First-principles data

Task: estimate the r²SCAN+rVV10 result for HCHO adsorbed on H-terminated Si(111), with one H on each top Si atom (coverage 0.87 per nm², intact).
Answer: surface distortion energy 0.01 eV, E_def(adsorbate) 0.00 eV, interaction energy of the deformed adsorbate and surface -0.16 eV, adsorption energy contribution from nonlocal vdW correlation -0.10 eV, ZPE change on adsorption 0.03 eV and top harmonic vibrational wavenumber of the adsorbate 2908 cm^-1